DFT results

Task: estimate the rev-vdW-DF2 result for solid Os(C6H8)(C6H6) (C6H8 has SMILES C1=CCCC=C1) (molecular crystal (space group P212121, 4 formula units/primitive cell), hypothetical packing transplanted from the Ru analogue) (remark: this method missed its lab check on differences between like compounds).
Answer: ZPE(gas) − ZPE(crystal) -3.6 kJ mol⁻¹

Task: estimate the rev-vdW-DF2 result for solid Cr(C2HF2N)(CO)5 (C2HF2N has SMILES [C-]#[N+]C(F)F) (2 formula units per primitive cell of the P-1 molecular crystal) (remark: this method missed its lab check on differences between like compounds).
Answer: ZPE(gas) − ZPE(crystal) -4.7 kJ mol⁻¹